Simulation summary

At the PBE level, monoclinic Zn2As2O7 in #12 (under biaxial strain of +2.4% in the (010) plane, other dimensions fixed) shows an average nearest-neighbor distance of 1.788 Å, a minimum distance from As to its nearest neighbors of 1.717 Å and a largest As–ligand distance in the first coordination shell of 1.756 Å. According to PBEsol, tetragonal Cu2ZnHfSe4 in #82 (under uniaxial strain of +2% in the [001] direction, other dimensions fixed) has an average nearest-neighbor distance of 2.438 Å, a minimum distance from Se to its nearest neighbors of 2.417 Å and a largest Se–ligand distance in the first coordination shell of 2.534 Å. According to PBEsol, L10-ordered MnGa (under biaxial strain of +1.5% in the (001) plane, other dimensions fixed) has an average nearest-neighbor distance of 2.631 Å, a minimum distance from Mn to its nearest neighbors of 2.631 Å and a largest Mn–ligand distance in the first coordination shell of 2.727 Å. At the PBEsol level, rhombohedral LaNi3 in #166 (under uniaxial strain of +2% in the [1-100] direction, other dimensions fixed) shows an average nearest-neighbor distance of 2.560 Å, a minimum distance from Ni to its nearest neighbors of 2.437 Å and a largest Ni–ligand distance in the first coordination shell of 2.579 Å. At the r2SCAN level, monoclinic Li4Co3OF8 in #8 (under biaxial strain of +2% in the (100) plane, other dimensions fixed) shows an average nearest-neighbor distance of 2.021 Å, a minimum distance from F to its nearest neighbors of 1.961 Å and a largest F–ligand distance in the first coordination shell of 2.244 Å. At the PBE level, trigonal CrMoN2 in #156 (+0.75% [11-20]/[0001] shear strain) (remark: doubtful) shows an average nearest-neighbor distance of 2.080 Å, a minimum distance from N to its nearest neighbors of 2.036 Å and a largest N–ligand distance in the first coordination shell of 2.220 Å. According to r2SCAN, thorutite (ThTi2O6) (under uniaxial strain of +3% in the [001] direction, other dimensions fixed) has an average nearest-neighbor distance of 1.950 Å, a minimum distance from Th to its nearest neighbors of 2.331 Å and a largest Th–ligand distance in the first coordination shell of 2.405 Å. According to PBEsol, RuNi3Si8 in Cmmm (+1% biaxial strain in the (001) plane, other dimensions held) has an average nearest-neighbor distance of 2.360 Å, a minimum distance from Ru to its nearest neighbors of 2.399 Å and a largest Ru–ligand distance in the first coordination shell of 2.414 Å. At the PBE level, tetragonal CdS in #119 (in the MnS lattice) shows an average nearest-neighbor distance of 2.374 Å and a Cd-site bond length averaged over the 4 nearest neighbours of 2.374 Å. According to r2SCAN, rhombohedral BiRuO3 in #161 (+6.75% [0001]/[1-100] shear strain) has an average nearest-neighbor distance of 2.104 Å, a minimum distance from Ru to its nearest neighbors of 2.020 Å and a largest Ru–ligand distance in the first coordination shell of 2.117 Å. According to PBE, rhombohedral Al2O3 in #167 (in the Ga2O3 lattice) has an average nearest-neighbor distance of 1.971 Å and an Al-site bond length averaged over the 6 nearest neighbours of 2.027 Å. According to PBE, a sheet of Pt3Te2 (-1% biaxial strain in its plane) has an average nearest-neighbor distance of 2.663 Å, a geometric thickness (center to center of the outermost atoms) of 5.220 Å, a minimum distance from Te to its nearest neighbors of 2.610 Å and a largest Te–ligand distance in the first coordination shell of 2.742 Å. According to PBEsol, an atomically thin sheet of ReSnS4 has an average nearest-neighbor distance of 2.400 Å, a geometric thickness (center to center of the outermost atoms) of 2.840 Å, a unit-cell parameter a of 3.333 Å, a lattice parameter b of 6.480 Å and a Re-site bond length averaged over the 6 nearest neighbours of 2.384 Å. According to PBE, tetragonal K2PdF4 in #139 (under biaxial strain of -3% in the (001) plane, other dimensions fixed) has an average nearest-neighbor distance of 2.247 Å, a minimum distance from K to its nearest neighbors of 2.538 Å and a largest K–ligand distance in the first coordination shell of 3.022 Å. According to PBEsol, TiHfCN in R3m (+3% uniaxial strain along [0001], other dimensions held) has an average nearest-neighbor distance of 2.208 Å, a minimum distance from Hf to its nearest neighbors of 2.263 Å and a largest Hf–ligand distance in the first coordination shell of 2.264 Å. According to PBEsol, Si5C3Ge2 in R3m (+3.38% shear strain between [0001] and [1-100]) has an average nearest-neighbor distance of 1.990 Å, a minimum distance from Ge to its nearest neighbors of 2.300 Å and a largest Ge–ligand distance in the first coordination shell of 2.404 Å.